Q: What does TASK give for In on Al's site near the interface of amorphous Al2O3 on amorphous In3GaZn2O8 (2.3 Å into the amorphous Al2O3 from interface 1, at a site bonded to 4 O) (remark: one site in one model; shallow levels aren't counted)?
A: The stable charge state across the a-In3GaZn2O8 band gap is 0.00 e.